{"compound": "tetragonal ordered In0.25Al0.75N", "space_group": "I-42m", "method": "DFT-r2SCAN", "computed band-gap energy [eV]": 3.05}
{"compound": "monoclinic ScInAl2O6", "space_group": "P2/m", "method": "DFT-HSE06", "computed band-gap energy [eV]": 4.96}
{"compound": "cubic scandium tungstate", "space_group": "P2_13", "method": "DFT-HSE06", "computed band-gap energy [eV]": 5.92}
{"compound": "hexagonal Y6BeC5", "space_group": "P6_3/mcm", "method": "DFT-HSE06", "computed band-gap energy [eV]": 0.00}